Computed values

- 4H-SiC (P63mc), complex formed by an arsenic dopant on a silicon site and a vacancy on the carbon sublattice, hh configuration (C at an h site, Si at an h site), magnetic moment 1 μB in charge state +2 and 0 μB in charge state +1: HISS (remark: such barriers missed their lab check, and real ones can be far lower) Marcus barrier height for electron trapping at the defect with charge +2 2.01 eV, ΔEb for hole capture, q = +1 (classical, from potential energy curves along the configuration coordinate) 0.29 eV, hole capture barrier from Marcus theory (initial charge state +1) 0.25 eV
- m-HfO2, selenium dopant on an oxygen site, at the O site with 4 Hf neighbors (average distance 2.20 Å), spin moment 0 μB in the +4 charge state and 1 μB in the +3 charge state, with the +3 charge state in a metastable structure: DD-r2SCAN (remark: it has rearranged away from the named sites; one charge is never the lowest (negative U); an unsure charge correction; such barriers missed their lab check, and real ones can be far lower) Marcus barrier height for electron trapping at the defect with charge +4 0.24 eV